According to DFT-r2SCAN, Zr4InGeN2 in P-6m2 has a maximum ρλ over the transport axes of 31.2 ×10⁻¹⁶ Ω m².